Simulation summary

When NbNBr (space group No. 31) (at the lattice parameters of NbNCl) is calculated with rev-vdW-DF2, the density of states within about 0.2 eV of the Fermi level is 0.429 states/eV per atom.

When Al2NP (space group No. 156) is calculated with r²SCAN, the volume is 15 Å³/atom.

When Pt3Cs2S2Se2 (space group No. 42) (uniaxial [100] strain of -3%) is calculated with GGA-PBEsol (remark: doubtful), the mean electron mass is 1.03 m_e.

We ran PW91 on Na3SbO4 (trisodium antimonate) (space group No. 218) (under biaxial strain of +1% in the (111) plane) and found that its mean electron mass is 0.43 m_e.

We ran r²SCAN on V3K2RbO8 (space group No. 164) and found that its net moment is 0.0 μB/atom.

When omega-phase zirconium is calculated with GGA-PBE, the density of states within about 0.2 eV of the Fermi level is 0.946 states/eV per atom and the mean Fermi velocity is 3.469 10⁵ m/s.

When alpha-quartz silicon(IV) oxide (under biaxial strain of -2% in the (0001) plane) is calculated with GGA-PBE, the strain normal to the (0001) plane is 0.386 %.

When HS (space group No. 92) is calculated with LDA, the energy of formation is -0.2 eV/atom.

When Pt7Ag (space group No. 225) is calculated with GGA-PBEsol, the density is 20.24 g/cm³, the mean distance to the nearest neighbour is 2.775 Å, the lattice constant a is 7.849 Å and the mean distance from the Ag site to its 12 nearest neighbours is 2.775 Å.

We ran GGA-PBEsol on Fe (space group Fm-3m) (remark: doubtful) and found that its lattice constant a is 3.403 Å, its density is 9.409 g/cm³ and its mean distance to the nearest neighbour is 2.407 Å. Experimentally, Fe (Fm-3m) has a = 3.59 Å (γ, fcc). Experimentally, Fe (bc cubic, Im-3m) has a density of 7.86 g/cm³ (293 K).

We ran GGA-PBEsol on Ti2SrPbO6 (space group No. 38) and found that its energy of formation is -2.8 eV/atom.

When InLa2ScO6 (space group No. 146) is calculated with r²SCAN, the calculated band gap is 4.8 eV.